Q: What does DFT (r2SCAN) give for tetragonal ordered GeS₀.₅Se₀.₅ (#129)?
A: The mean electron effective mass is 0.15 electron masses.

Task: estimate the DFT-PBEsol result for a free-standing 2D crystal of Bi2 Ge1 Te4 (uniaxially strained by -1% along a shortest lattice vector).
Answer: mean electron effective mass 0.10 electron masses

Q: What does DFT (LDA) give for monoclinic O5 Ta1 V1 (#6) (external pressure of 6 GPa)?
A: The mean electron effective mass is 1.09 electron masses.

Task: estimate the RPBE result for tetragonal ordered Zr₀.₅Ti₀.₅O₂ (#115) (external pressure of 6 GPa) (remark: doubtful).
Answer: mean electron effective mass 1.01 electron masses

Task: estimate the DFT-PBEsol result for palmierite-type Sr₃P₂O₈ (uniaxially strained by +2% along [112̄0], zero transverse strain).
Answer: mean electron effective mass 0.44 electron masses

Q: What does DFT (r2SCAN) give for monoclinic ordered Ga₀.₂₅Al₀.₇₅N (#6) (+1% equibiaxial strain in (010))?
A: The mean electron effective mass is 0.28 electron masses.

Task: estimate the WC result for trigonal ordered Mg₀.₂₅Zn₀.₇₅S₀.₅Se₀.₅ (#156) (external pressure of 2 GPa).
Answer: mean electron effective mass 0.15 electron masses

Q: What does DFT-PBEsol give for tetragonal La1 Na1 O6 Zr2 (#121) (remark: doubtful)?
A: The mean electron effective mass is 1.25 electron masses.